DFT results

Calculations on Cu2CdGeTe2S2 [C2] with a fit to the RPA's screening (on r2SCAN's bands) yield an inverse range of the screening of 1.22 Å⁻¹.
Calculations on CaNi7Al16O32 [Cm] with r2SCAN+U (remark: the magnetic order is undecided) yield a largest atomic moment of 1.68 μB and a magnetisation of 0.00 T.